DFT results

[LDA] SnCuO2 [P4mm], sheet, 1 layer (remark: doubtful): work function = 5.40 eV
[LDA] (100) SrCuNiAs2 surface [I-4m2], slab thickness = 6.2 Å: work function = 3.97 eV
[GGA-PBEsol] (001) AuAg3 surface [Pmmn], slab thickness = 10.0 Å: work function = 4.86 eV
[GGA-PBE] (111) L12 Fe3Ge surface, slab thickness = 6.2 Å: work function = 4.63 eV
[GGA-PBEsol] OsSb2 (osmium diantimonide), (100)-cut slab, approximately 9 Å thick, with Bi on the outermost Sb sites: work function = 4.39 eV
[r²SCAN] C4Si [R-3m], (10-11) surface, 9.5 Å film: work function = 5.19 eV
[WC] (010) WMoGeSi3 surface [Amm2], slab thickness = 6.8 Å: work function = 4.38 eV
[PBE+rVV10L] As2Te3 (arsenic telluride), Se substitutional on As (Se_As) (6-fold site) in a sheet, site fraction 1/12: work function = 4.11 eV
[LDA] (11-20) AgAuSSe surface [R3m], slab thickness = 6.0 Å: work function = 5.54 eV
[r²SCAN] HfC (hafnium carbide) [P63mc], (11-20) surface plane, slab thickness = 9.4 Å: work function = 3.06 eV; vs lab value: HfC (Fm-3m): work function 3.4 eV
[r²SCAN] AuInSn2, (110)-cut slab, roughly 7 angstroms thick, using the ordered phase's crystallographic axes, outermost indium atoms replaced by silver (remark: doubtful): work function = 4.47 eV
[rSCAN] Sn3SSe3Te2, As substitutional on Se (As_Se) (site 3 of 3) in a sheet, 16.7% As-doped (remark: doubtful: the k-mesh, or the interpolation on it, may be too coarse): work function = 5.78 eV